First-principles data

compound  space group  case  method  remark  result
wolframite-type NiMoO4  P2/c  Nb substituting for Mo, 1 in 4  r²SCAN  -  lattice constant a 4.555 Å; b-axis lattice constant 5.623 Å; lattice parameter c 4.889 Å; mean distance between the dopant and its 6 nearest neighbours 2.007 Å; ΔV/V (per-atom volumes) -0.658 %
NbNi4Al5  P4/mmm  -  HSE06  doubtful: it includes the strain energy of another functional's geometry  E<sub>f</sub> -0.67 eV/atom
Ag2Zn3Ga2  C2/m  (100) surface, 13.0 Å film  r2SCAN+SOC  -  WF 4.34 eV
orthorhombic Cd<sub>2</sub>OS  Pnma, No. 62  -  DD-RSH-CAM  -  theoretical maximum bandgap in the neighbourhood of the Fermi energy 1.496 eV; theoretical gap between the highest occupied and lowest unoccupied levels 1.496 eV
hexagonal NaBeSb (sodium beryllium antimonide)  P6<sub>3</sub>/mmc, No. 194  point defect Ge<sub>Sb</sub>, on 1 of 8 sublattice sites  HSE06  -  theoretical maximum bandgap in the neighbourhood of the Fermi energy 1.260 eV; theoretical gap between the highest occupied and lowest unoccupied levels 0.000 eV
cubic Ra<sub>2</sub>Si (radium silicide)  Fm-3m, No. 225  -  HSE12s  doubtful: the gap is so narrow that the bands may be crossed or inverted  theoretical E<sub>g</sub>^dir 0.314 eV
hexagonal BaMoO<sub>3</sub> (barium molybdenum oxide)  P6<sub>3</sub>/mmc, No. 194  point defect Sc<sub>Mo</sub>, on 1 of 8 sublattice sites  r²SCAN  -  ΔE<sub>sub</sub> -4.34 eV
monoclinic TaW<sub>7</sub>As<sub>8</sub> (tantalum tungsten arsenide)  Cm, No. 8  -  SevenNet-l3i5 (machine-learned potential)  -  volume 16.7 Å3/atom
rhombohedral CsKOs<sub>2</sub>F<sub>12</sub> (cesium potassium osmium fluoride)  R-3m, No. 166  -  SevenNet-0 (machine-learned potential)  -  elastic stiffness constant C<sub>44</sub> 5.23 GPa; highest zone-center phonon frequency of the computed cell 616.2 cm^-1; enthalpy of mixing ΔH<sub>mix</sub> from the R-3m end members CsOsF<sub>6</sub> and KOsF<sub>6</sub> -0.336 meV/atom; Hill-averaged Poisson ratio 0.328; longitudinal sound speed in the polycrystalline material 2.366 km/s; S-wave velocity of the polycrystalline material 1.198 km/s
K2NaTlI4  P2/m  neutral I vacancy (next to 3 K, 2 Na and 1 Tl), 32-atom cell, from the pure elements  HSE06  doubtful: it includes the strain energy of another functional's geometry  E<sub>f</sub> 3.46 eV
tetragonal PdAu<sub>9</sub>Ag<sub>2</sub> intermetallic  P4/mmm, No. 123  point defect Zn<sub>Au</sub> (site 3 of 4), on 1 of 36 sublattice sites  r²SCAN  -  lattice constant a 4.104 Å; lattice parameter c 12.23 Å; mean distance between the dopant and its 12 nearest neighbours 2.866 Å; ΔV/V (per-atom volumes) -0.442 %
La3Zn2  I4/mmm  Hf substituting for La (13-fold site), 1 in 15  HSE06  doubtful: it includes the strain energy of another functional's geometry  ΔE<sub>sub</sub> 0.99 eV
Hf4Al3  Cmmm  neutral Hf vacancy (15-fold site), 28-atom cell, Al-rich  PET-OMAD-S (machine-learned potential)  -  E<sub>f</sub> 2.66 eV
Mn2Ge  -  (10-10) film, about 14 Å thick, with Fe for the outermost Mn  BLYP  -  WF 4.20 eV
trigonal CsCrVCl<sub>6</sub> (cesium chromium vanadium chloride)  P312, No. 149  point defect Li<sub>i</sub><sup>0</sup>, 27 atoms/cell  SCAN+rVV10  -  net spin magnetization integrated over the cell 19 μB; largest single-site spin moment (m<sub>max</sub>) 3.299 μB
NiPdCu4Si2  Cmmm  -  SOGGA  doubtful: it includes the strain energy of another functional's geometry  enthalpy of mixing ΔH<sub>mix</sub> from the I4/mmm end members NiCu<sub>2</sub>Si and PdCu<sub>2</sub>Si 15.46 meV/atom
triclinic Na<sub>2</sub>Li<sub>4</sub>W<sub>3</sub>O<sub>12</sub> (sodium lithium tungsten oxide)  P-1, No. 2  -  r²SCAN  -  E<sub>f</sub> -2.37 eV/atom
La2PtAs2  P63/mmc  Sn substituting for As (6-fold site), 1 in 12  r2SCAN+D3(BJ)  -  density of states within about 0.4 eV of the Fermi energy 0.287 states/eV per atom
NaFeP  P4/nmm  -  r²SCAN  doubtful: it includes the strain energy of another functional's geometry  E<sub>f</sub> -0.40 eV/atom
monoclinic SrGe<sub>2</sub>I<sub>5</sub>Br  Cm, No. 8  -  r2SCAN+rVV10  -  volume 38.4 Å3/atom
Ca5Ir3S4O8  Amm2  -  vdW-DF-cx  doubtful: it includes the strain energy of another functional's geometry  enthalpy of mixing ΔH<sub>mix</sub> from the P-62m end members Ca<sub>5</sub>Ir<sub>3</sub>O<sub>12</sub> and Ca<sub>5</sub>Ir<sub>3</sub>S<sub>12</sub> 161.9 meV/atom
monoclinic MgSbSe<sub>2</sub>Br(110) surface  C2/m, No. 12  film 11.3 angstroms in thickness  LDA  -  electron affinity (EA) 4.43 eV
rock-salt strontium monoxide  Fm-3m, No. 225  point defect Er<sub>Sr</sub>, 25% Er substitution  GGA-PBEsol  doubtful  net spin magnetization integrated over the cell 2.144 μB; largest single-site spin moment (m<sub>max</sub>) 2.269 μB
rhombohedral cadmium diiodide (CdI<sub>2</sub>)  R-3m, No. 166  freestanding sheet, 1L  HISS  -  ionization potential 7.34 eV